Mg1 O6 Sr2 W1 [I4/m], +1% [001] uniaxial strain
functional: DFT-LDA
electron effective mass: 1.14 mₑ

InB7N8 [Cmm2], at 2 GPa
functional: GFN1-xTB (tight binding)
electron effective mass: 1.18 mₑ

Cu3 Li1 O2 [R-3m]
functional: DFT (PBEsol)
remark: doubtful
electron effective mass: 1.10 mₑ

ordered In0.5Ga0.5S [P-6m2], (0001)-plane biaxial strain: -1%
functional: PBE+D3(BJ)
electron effective mass: 0.17 mₑ

2H-WSSe
functional: DFT-LDA
electron effective mass: 0.46 mₑ

B2 In1 N5 Sc2 [R-3m]
functional: LAK
electron effective mass: 0.34 mₑ

Ge2 O6 Sn1 [C2], under biaxial strain of +2% in the (010) plane, other dimensions fixed
functional: DFT (PBEsol)
electron effective mass: 0.40 mₑ

Ni2GeO4 [Fd-3m]
functional: mBJ
electron effective mass: 0.42 mₑ

C1 Ca1 O3 [Pnma], (001)-plane biaxial strain: -1.6%
functional: r2SCAN+D3(BJ)
electron effective mass: 1.26 mₑ

As1 Bi1 Se1 Te2 [R3m]
functional: optB88-vdW
remark: doubtful: the gap is so narrow that the bands may be inverted
electron effective mass: 0.08 mₑ

Ag1 H1 Se1 Sr1 [P4/nmm]
functional: DFT (PBEsol)
electron effective mass: 0.18 mₑ

O6 Pb2 Sn1 Ti1 [P4mm]
functional: mBJ
electron effective mass: 0.51 mₑ

CsNaCl2 [Cmcm]
functional: DFT (PBE)
electron effective mass: 0.42 mₑ

Cd1 O2 Sn1 [P4mm], at a pressure of 1.5 GPa
functional: DFT-LDA
remark: doubtful: the gap is so narrow that the bands may be inverted
electron effective mass: 0.31 mₑ

Cs2TeBr3I3 [R3m]
functional: DFT (PBEsol)
remark: doubtful
electron effective mass: 0.33 mₑ

Al3As2Sb [P3m1], +4.5% shear strain between [11-20] and [1-100]
functional: DFT (PBE)
electron effective mass: 0.09 mₑ